Compound	Space group	Case	Theory	Remark	Result
AlBN2	P3m1, trigonal	under 10 GPa pressure	PBE	doubtful	effective mass of electrons 0.67 m_e
NiCrO4	Cmcm, orthorhombic	-	PBE	-	magnetization M 0.33 μB/atom